We ran rev-vdW-DF2 on C₂H₂* → CHC* + H* on Ru/Si-terminated CsCl-type RuSi(110) with 14.4 Si/nm² preadsorbed (simulation cell of 0.97 nm² in the surface plane) (remark: this method missed its lab check on clean surfaces' barriers; the barrier may be too high, as the path starts above the reactants' lowest state; the surface itself rearranges; the barrier may be too low, as DFT didn't follow the whole path) and found that its TS energy vs. gas-phase reactant is -0.60 eV and its transition-state destabilisation relative to the clean surface, both energies referenced to the gas (positive = less stable) is 0.09 eV.

When gaseous SnMe3(NHMe) (name: trimethyl(methylamido)tin) is calculated with G0W0@ωB97X-D3(BJ)//ωB97X-D3(BJ) (remark: not checked against measurements), the binding energy of occupied level 2 counted down from the HOMO, degenerate levels counted once is 10.3 eV, the binding energy of occupied level 3 counted down from the HOMO, degenerate levels counted once is 11.2 eV, the binding energy of occupied level 4 counted down from the HOMO, degenerate levels counted once is 13.5 eV, the binding energy of occupied level 5 counted down from the HOMO, degenerate levels counted once is 13.8 eV, the binding energy of occupied level 6 counted down from the HOMO, degenerate levels counted once is 14.2 eV and the binding energy of occupied level 7 counted down from the HOMO, degenerate levels counted once is 14.4 eV.

We ran r²SCAN on the F_O defect in a-In-Zn-O (In/Zn = 5/1) (remark: a learned potential made the glass; not checked against measurements; a lower hop is often missed; one hop doesn't show how mobile it is; the sites that gave a value needn't be typical) and found that its SD of the lowest hop barrier over sites, F hopping at charge +1 is 0.48 eV.

When the reaction B(C2H5)3(g) + H* → B(C2H5)2* + C2H6(g) (exchange with a surface group; the molecule's C atom bonds to the surface group's H atom, and the rest of the molecule stays on the surface) at a surface N atom on H-covered GaN(000-1) (H on three top atoms in four, 1.05 nm² cell) is calculated with r2SCAN+rVV10, the Bader charge of the reacting N atom at the transition state is -1.59 e, the Bader charge of the reacting H atom at the transition state is 0.25 e, the Bader charge of the reacting B atom at the transition state is 1.96 e and the Bader charge of the reacting C atom at the transition state is -0.54 e.